{"compound": "slab model of the orthorhombic Pca21 HfO2 (111) surface (free-standing, 3 cation layers)", "system": "polar axis: c, surface substitution: one O by 2 F, substitutions per face: 4, cell area: 45 Å²", "method": "r²SCAN+rVV10", "remark": "not checked against measurements; includes the effect of the field from its faces' net charge; it may have no barrier to the lower form; only metastable", "area-normalized excess energy ΔE/2A (average of both faces, relative to the crystal and free HF and H2O at 0 K) [J/m²]": -0.845, "relative energy ΔE with the bulk m-phase (P21/c) and isolated HF and H2O at 0 K as reference states [meV per cation]": -349.9, "reaction energy ΔEr of the pristine film with HF, releasing H2O, per O replaced by 2 F (negative if favourable) [eV]": -1.769, "excess energy over the most stable geometry identified for the same slab [meV per cation]": 88}
{"compound": "GaN(0001), with three Cl for every four top Ga atoms", "system": "band of the Ga-Cl stretch of Cl bonded to Ga (3 modes per cell), 1.0 nm² cell", "method": "r²SCAN+rVV10", "remark": "the slab has an unscreened polarization field; less sure, as it couples to atoms that were held", "ν̃_harm of the band's lowest-wavenumber component [cm^-1]": 390, "highest harmonic frequency in the band [cm^-1]": 412, "harmonic wavenumber ν̃ probed by a surface-normal electric field [cm^-1]": 412, "harmonic vibrational frequency (E ∥ surface) [cm^-1]": 390}
{"compound": "the gas-phase silylation Co(CH2CHCH2)(CO)3 + Si2Cl6 → Co(SiCl3)(CO)3 + SiCl3CH2CHCH2", "method": "ωB97X-D3(BJ)", "newly formed Co–Si bond distance in product 1 [Å]": 2.15, "Mayer bond index for the Co-Si bond formed in the first product": 0.94, "charge on Co in the first product from Hirshfeld population analysis [e]": -0.11}
{"compound": "silicon (100)-(2×1) with a single fluorine on each dimer atom", "system": "etch step F(g) → F (on its neighbour Si), with the surface's Si-Si parted (the first reaction of F• near the Ge-Si back bond of (*Si)2(*SiF)GeF; Ge in place of the reacting Si atom), surface unit cell of 1.18 nm²", "method": "r²SCAN+rVV10", "reaction ZPE change, ΔZPE_rxn (product minus separated reactants) [eV]": 0.05}
{"compound": "hydroxylated wurtzite ZnO(0001), with 5.6 bridging OH per nm²", "system": "ordered monolayer of the silanetriol C6H8O3Si (O-H* + R-Si(OH)3 → O-Si(OH)2R* + H2O, R = phenyl), surface density 3.7 molecules per nm², 2 in each cell", "method": "rev-vdW-DF2", "remark": "this kind of calculation missed its lab check; the polar slab has an unscreened field; such changes were mostly too negative; the silanes aren't cross-linked; protons moved, so the layer isn't quite the equation's product; includes a rearrangement of the surface", "work function shift ΔΦ on coating (vacuum-level step, excluding band bending) [eV]": 1.31}
{"compound": "low-cristobalite SiO2(101) covered with OCH3 at an areal density of 4.9 nm⁻²", "system": "surface C atom (bonded to 3 H, and to Cl of the adsorbate; 0.4 Å above the adsorbate-free surface's top heavy atom) beside reacted BCl3 (split into BCl2 (on O) and CH3Cl (with CH3 from the slab, with no bond to the surface)), adsorbed at an areal density of 0.61/nm²", "method": "HSE06 ΔSCF on r²SCAN+rVV10 geometries", "remark": "its lab check passed, but had no case like this; other products may be lower", "binding energy Eb of the carbon 1s level with respect to the vacuum level of the surface without adsorbates (calibrated to one measured line) [eV]": 290.77}
{"compound": "a-In-Ga-O (cation ratio In:Ga = 3:1)", "system": "In atom (with a share of the trapped electrons; neighbours O at 2.11, 2.17 and 2.19 Å; nearest metal In at 2.80 Å; 3.25 Å from the defect) at interstitial H (charge -1; as a hydroxyl; nearest metals In at 2.6 Å, In at 2.6 Å, In at 3.0 Å, In at 3.0 Å and Ga at 3.2 Å)", "method": "r²SCAN", "remark": "not checked against measurements; a learned potential made the glass; it may ionize in a larger cell; metals trap two of the electrons, and in HSE06 such forms are almost never as stable as charge +1; includes a lasting rearrangement of the glass; without the cell's charged background, about 0.2 eV higher per unit of positive charge; with the core hole its sign may differ", "initial-state In 1s core-level binding energy shift relative to the In average in the defect-free film [eV]": 0.22, "ΔEB(In 1s, initial state) with respect to the same site in the defect-free cell [eV]": 0.09}
{"compound": "amorphous Ga-Zn oxide (Ga:Zn = 1:5)", "system": "Zn atom (bonded to 4 O; 2.46 Å from the defect) at interstitial H (charge +1; as a hydroxyl; nearest metals Zn at 2.3 Å, Zn at 2.5 Å, Zn at 2.5 Å, Zn at 2.6 Å and Zn at 2.7 Å)", "method": "r²SCAN", "remark": "such values missed their lab check; a learned potential made the glass", "nuclear quadrupole coupling constant C_Q of ⁶⁷Zn [MHz]": -26.4, "asymmetry parameter η of the electric field gradient tensor": 0.48}
{"compound": "Cu(acac)2 adsorbed on Al/Cu-terminated θ-CuAl2(101)", "system": "acac: acetylacetonate", "method": "rev-vdW-DF2", "remark": "this method missed its lab check on binding energies; some starts fell apart, so it may be short-lived", "free energy of adsorption with harmonic vibrational contributions at 200 °C and 10 Pa [eV]": -3.01, "free energy of adsorption with harmonic vibrational contributions at 300 °C and 10 Pa [eV]": -2.71, "free energy of adsorption with harmonic vibrational contributions at 400 °C and 10 Pa [eV]": -2.41}
{"compound": "4H-silicon carbide", "system": "defect pair of a vanadium dopant on a Si site and a vacant C site, 4H polytype, charge +1, spin 1, on the hexagonal site of C and the hexagonal site of Si, about C3v symmetry, nucleus: C with 4 Si at 1.88 to 1.89 Å, 3.83 Å from the atom with the most spin, mean of 3 alike", "method": "PBEsol on HSE06 geometries", "carbon-13 contact hyperfine coupling [MHz]": 1.05, "¹³C anisotropic hyperfine parameter b (A∥ = a + 2b) [MHz]": 0.33, "spin density integrated over the atom's Voronoi cell [electrons]": 0.001}
{"compound": "CH2OH adsorbed on the (211) face of rhodium already covered with 1.7 cyclopentadienyl ligands per square nanometer", "system": "1.78 nm² surface supercell", "method": "r²SCAN+rVV10//rev-vdW-DF2", "remark": "the same calculation in rev-vdW-DF2 missed its lab check on clean surfaces; the search may have missed a lower arrangement of the layer; the slab's lower magnetic state isn't used; the clean surface's cell may differ in width", "weakening of adsorption relative to the clean surface (positive if weaker) [eV]": 0.11}
{"compound": "H_i defect in amorphous In-W oxide, cation ratio In:W = 5:1", "system": "165-atom supercell, sample 2, EF at the CBM, referenced to ½H2", "method": "HISS", "remark": "a learned potential made the glass; not checked against measurements", "formation energy at the most stable site in charge state +1 [eV]": -0.71, "formation energy at the energetically preferred site for net charge -1, taking only the hydride form for the -1 state [eV]": 0.00}
{"compound": "missing O atom near the interface of noncrystalline SiO2 with the β-Ga2O3(010) surface", "system": "0.8 Å into the β-Ga2O3 from interface 1, at a site bonded to 2 Ga + 1 Si", "method": "TASK", "remark": "one site in one model; includes a wider rearrangement of the stack; the same calculation in HSE06 missed its lab check", "Hubbard U of the defect level, U_eff, with q = +1 as the middle charge state [eV]": 0.17}
{"compound": "formation of neutral [Sr(NO3)(OH)(H2O)6] plus H2O and H⁺ from the [Sr(NO3)(H2O)8]⁺ cation in water", "system": "ligand, in any protonation state: nitrate", "method": "r²SCAN-D4/SMD//B3LYP-D4 with 12 explicit outer waters", "remark": "the same calculation in ωB97M-V/SMD missed its lab check; the method's mean absolute error on like measurements is 2.6 log units", "ionisation constant pKa at 25 °C": 11.0}
{"compound": "a-In-Zn-O (cation ratio In:Zn = 2:1)", "system": "O atom (bonded to 3 In and 1 Zn; 3.15 Å from the defect) at an O vacancy holding one H (charge -1; as H on metal; the missing O was bonded to 2 In and 2 Zn; nearest metals Zn at 1.8 Å, In at 1.8 Å, Zn at 2.3 Å, In at 2.3 Å and Zn at 3.3 Å)", "method": "r²SCAN", "remark": "not checked against measurements; a learned potential made the glass; the structure isn't a minimum in HSE06; it may ionize in a larger cell; metals trap two of the electrons, and in HSE06 such forms are almost never as stable as charge +1; without the cell's charged background, about 0.2 eV higher per unit of positive charge; with the core hole its sign may differ", "initial-state O 1s core-level binding energy shift relative to the O average in the defect-free film [eV]": 0.04, "ΔEB(O 1s, initial state) with respect to the same site in the defect-free cell [eV]": 0.26}
{"compound": "bare InN(0001)-2×2 surface with In adatoms", "system": "reaction PH3(g) → PH2* + H* (dissociative adsorption; PH2 goes to the In rest atom and H to the In adatom) at an adatom and the nearest rest atom (bare In and bare In), surface cell area 1.30 nm²", "method": "transition-state theory on r²SCAN+rVV10", "remark": "this method missed its lab check on barriers; its electronic state is in doubt", "log10(rate/s⁻¹) per free site from the gas at 1 Torr, 400 °C": 4.4, "log10(rate/s⁻¹) per free site from the gas at 1 Torr, 550 °C": 4.1, "log10(rate/s⁻¹) per free site from the gas at 1 Torr, 700 °C": 3.9}